First-principles data

r²SCAN gives the Cl_O defect in tausonite (STO) a chlorine Bader net charge at a total defect charge of +1 of -0.73 e.
r²SCAN+rVV10 predicts that the Cl_Se defect in rhombohedral indium monoselenide (on the 3a site with 3 In neighbours at a mean 2.65 Å) has a chlorine Bader net charge at a total defect charge of +1 of -0.65 e.
r²SCAN+rVV10 predicts that Cl on Se's site in alpha-GeSe [Pnma] has a chlorine Bader net charge at a total defect charge of +1 of -0.61 e and a chlorine Bader net charge at a total defect charge of -1 of -0.66 e.
r²SCAN+rVV10 gives the Cl_i defect in t-tellurium a chlorine Bader net charge at a total defect charge of +1 of -0.57 e and a chlorine Bader net charge at a total defect charge of -1 of -0.67 e.
r²SCAN gives interstitial Cl in rhombohedral BaTiO3 [R3m] (remark: the guest may have taken a host atom's site; this charge state isn't settled) a chlorine Bader net charge at a total defect charge of +1 of -0.71 e and a chlorine Bader net charge at a total defect charge of -1 of -0.70 e.
r²SCAN gives the Cl_N defect in wurtzite gallium(III) nitride [P63mc] a chlorine Bader net charge at a total defect charge of +2 of -0.66 e.
r²SCAN+rVV10 predicts that Cl on Te's site in ZnTe [F-43m] has a chlorine Bader net charge at a total defect charge of +1 of -0.67 e and a chlorine Bader net charge at a total defect charge of -1 of -0.69 e.
r²SCAN gives Cl on O's site in rutile GeO2 [P42/mnm] a chlorine Bader net charge at a total defect charge of +1 of -0.57 e.
r²SCAN+rVV10 gives the Cl_Se defect in cristobalite-like germanium diselenide [I-42d] a chlorine Bader net charge at a total defect charge of +1 of -0.52 e, a chlorine Bader net charge at a total defect charge of 0 of -0.55 e and a chlorine Bader net charge at a total defect charge of -1 of -0.57 e.
r²SCAN predicts that interstitial Cl in rutile MgF2 [P42/mnm] (remark: the guest may have taken a host atom's site) has a chlorine Bader net charge at a total defect charge of +3 of 1.27 e and a chlorine Bader net charge at a total defect charge of +2 of 0.81 e.
r²SCAN+rVV10 predicts that the Cl_Sb defect in cubic gallium antimonide (remark: this charge state isn't settled) has a chlorine Bader net charge at a total defect charge of +2 of -0.66 e, a chlorine Bader net charge at a total defect charge of 0 of -0.70 e and a chlorine Bader net charge at a total defect charge of -2 of -0.73 e.
r²SCAN predicts that the Cl_As defect in CuAu-I Ga0.5Al0.5As (an ordered alloy) has a chlorine Bader net charge at a total defect charge of +2 of -0.88 e, a chlorine Bader net charge at a total defect charge of 0 of -0.94 e and a chlorine Bader net charge at a total defect charge of -1 of -0.95 e.
r²SCAN gives the Cl_As defect in c-boron arsenide a chlorine Bader net charge at a total defect charge of +2 of -0.51 e and a chlorine Bader net charge at a total defect charge of +1 of -0.61 e.
HSE predicts that an orthorhombic Hf0.5Zr0.5O2 MIM capacitor with (111)-oriented TiN electrodes, 5.6 added O atoms per nm² and one N replaced by Cl (0.9 Å inside the electrode from interface 1, at a site bonded to 6 Ti, 6.3×10¹³ per cm²) (remark: one site in one model; run without spin) has a Bader charge of the Cl atom of -0.91 e.
r²SCAN gives interstitial Cl in Ta3N5 [Cmcm] a chlorine Bader net charge at a total defect charge of +1 of -0.19 e and a chlorine Bader net charge at a total defect charge of -1 of -0.66 e.
r²SCAN gives the Cl_O defect in A-type lanthana (on the 1a site with 6 La + 6 O neighbours at a mean 2.94 Å) a chlorine Bader net charge at a total defect charge of +1 of -0.77 e.